First-principles data

1. Ca4AuInN2 (space group Amm2): r²SCAN stiffness matrix element C$_{44}$ 28.4 GPa, stiffness matrix element C$_{55}$ 10.4 GPa, stiffness matrix element C$_{66}$ 31.4 GPa